DFT results

1. reaction Mo((CH3)3CNH)(NH2)* → Mo((CH3)3CNH2)(NH)* on Mo/N-terminated β-Mo2N(001): harmonic transition-state theory on rev-vdW-DF2 (remark: this method missed its lab check on barriers; the program warned about an electronic state) log10 of the forward rate constant in s⁻¹ at 200 °C -7.3, log10 of the forward rate constant in s⁻¹ at 300 °C -3.6, log10 of the forward rate constant in s⁻¹ at 400 °C -1.0
2. CH3OH* → CH3O* + H* on Mo(110) already carrying 10.7 × 10¹⁴ F adatoms/cm², surface cell area 1.12 nm²: harmonic transition-state theory on RPBE//rev-vdW-DF2 (remark: the layer rearranges into a lower form than its reference; the layer has a lower arrangement that the search missed; the barrier may be too high, as the path starts above the reactants' lowest state; counts from the reactant's rearranged layer; the top may be too high, as its layer is in a higher form than the reactant's) log10 of the forward rate constant in s⁻¹ at 200 °C 5.5, log10 of the forward rate constant in s⁻¹ at 300 °C 6.8, log10 of the forward rate constant in s⁻¹ at 400 °C 7.8
3. B2(a) → 2 B(a) over Rh(111): harmonic transition-state theory on r2SCAN+rVV10//rev-vdW-DF2 (remark: the same calculation in rev-vdW-DF2 missed its lab check on barriers; the slab's lower magnetic state isn't used) log10 of the forward rate constant in s⁻¹ at 200 °C 6.7, log10 of the forward rate constant in s⁻¹ at 300 °C 7.8, log10 of the forward rate constant in s⁻¹ at 400 °C 8.6, log10(k_rev/s⁻¹) at 300 °C, per site at unit coverages 6.7
4. the reaction CH2OH* → CH2* + OH* on Si-terminated NiSi2(111): harmonic transition-state theory on RPBE//rev-vdW-DF2 log10 of the forward rate constant in s⁻¹ at 200 °C 3.0, log10 of the forward rate constant in s⁻¹ at 300 °C 4.7, log10 of the forward rate constant in s⁻¹ at 400 °C 5.8, log10(k_rev/s⁻¹) at 300 °C, per site at unit coverages -2.9
5. the reaction Al(CH3CH(CH2)CH3)3Cl* + TaCl4* → Al(CH3CH(CH2)CH3)2Cl* + Ta(CH3CH(CH2)CH3)Cl4* on Al-terminated Al3Ta(110): harmonic transition-state theory on rev-vdW-DF2 (remark: this method missed its lab check on barriers; the program warned about an electronic state; the surface itself rearranges) lg(kf/s⁻¹) at 200 °C, site-normalised, unit coverages -11.3, lg(kf/s⁻¹) at 300 °C, site-normalised, unit coverages -7.3, lg(kf/s⁻¹) at 400 °C, site-normalised, unit coverages -4.5
6. the reaction SiH3Br* → SiH3* + Br* on Si-terminated C54-TiSi2(111) precovered with 17.6 Si per nm², 1.36 nm² cell: harmonic transition-state theory on r2SCAN+rVV10//rev-vdW-DF2 (remark: the same calculation in rev-vdW-DF2 missed its lab check on clean surfaces' barriers; the surface itself rearranges; the layer rearranges into a lower form than its reference; the layer has a lower arrangement that the search missed; counts from the reactant's rearranged layer; the search may have missed a lower arrangement of the layer) log10 of the forward rate constant in s⁻¹ at 200 °C 8.7, log10 of the forward rate constant in s⁻¹ at 300 °C 9.2, log10 of the forward rate constant in s⁻¹ at 400 °C 9.6, log10(k_rev/s⁻¹) at 300 °C, per site at unit coverages -4.7
7. CH3CH(CH3)O(ads) → CH3C(CH3)O(ads) + H(ads) on Al-terminated γ-TiAl(110): harmonic transition-state theory on rev-vdW-DF2 (remark: this method missed its lab check on barriers) log10 of the forward rate constant in s⁻¹ at 200 °C -2.9, log10 of the forward rate constant in s⁻¹ at 300 °C -0.2, log10 of the forward rate constant in s⁻¹ at 400 °C 1.6, log10(k_rev/s⁻¹) at 300 °C, per site at unit coverages 0.2
8. splitting of surface-bound SiH2Cl into surface-bound SiHCl and one hydrogen adatom on the molybdenum/silicon-terminated (110) face of tetragonal MoSi2: harmonic transition-state theory on RPBE//rev-vdW-DF2 log10 of the forward rate constant in s⁻¹ at 200 °C 10.1, log10 of the forward rate constant in s⁻¹ at 300 °C 10.6, log10 of the forward rate constant in s⁻¹ at 400 °C 11.0, log10(k_rev/s⁻¹) at 300 °C, per site at unit coverages 8.9